hydroxylated m-ZrO2(001) at a bridging OH coverage of 7.5 nm⁻², N atom (in C9H17N2Zr; bonded to 2 C and Zr, and to Zr of the surface) of the adsorbed product of the step O-H* + ZrCp(NMe2)3 → O-Zr(C5H5)(NMe2)2* + HNMe2, surface coverage 0.93 nm⁻² by r2SCAN ΔSCF on r2SCAN+rVV10 geometries (remark: its lab check passed, but had no case like this; the product may have lower forms) → core-level N 1s binding energy (from the vacuum level of the adsorbate-free surface, calibrated to one measured line) 402.82 eV
β-Si3N4 (0001) surface without adsorbates, surface N atom (bonded to H and 2 Si; 0.3 Å below the adsorbate-free surface's top heavy atom) beside reacted HfCp(NMe2)3 (split into C11H22HfN3 (on N and Si) and H (on N)), surface coverage 0.67 nm⁻² by PBEsol ΔSCF on r2SCAN+rVV10 geometries (remark: its lab check passed, but had no case like this; the surface is metastable, as it has a lower form; other products may be lower) → core-level N 1s binding energy (from the vacuum level of the adsorbate-free surface, calibrated to one measured line) 404.45 eV, core-level N 1s binding-energy shift (relative to the substrate's own line) 1.64 eV
surface-fluorinated (-111)-oriented monoclinic HfO2 (fluorine areal density 18.3 nm⁻²), N atom (bonded to 2 C and Sn, and to Hf of the surface; one of 2 alike) of intact adsorbed Sn(NMe2)4, surface coverage 0.76 nm⁻² by r2SCAN ΔSCF on r2SCAN+rVV10 geometries (remark: its lab check passed, but had no case like this; the surface is metastable, as it has a lower form; a bond of the surface opens) → core-level N 1s binding energy (from the vacuum level of the adsorbate-free surface, calibrated to one measured line) 406.04 eV
clean AlN(10-10), surface N atom (bonded to 3 Al, and to Ti of the adsorbate; level with the adsorbate-free surface's top heavy atom) beside the adsorbed product of the step Ti(NMe2)4 → Ti(NMe2)3* + NMe2*, surface coverage 1.08 nm⁻² by HSE06 ΔSCF on r2SCAN+rVV10 geometries (remark: its lab check passed, but had no case like this; the product may have lower forms) → core-level N 1s binding energy (from the vacuum level of the adsorbate-free surface, calibrated to one measured line) 400.93 eV, core-level N 1s binding-energy shift (relative to the substrate's own line) -0.19 eV